Computed values

Ti in place of one Nb atom 0.7 Å below the Si-terminated NbSi2(10-12) surface
functional: rev-vdW-DF2
nearest Ti–Nb separation: 3.23 Å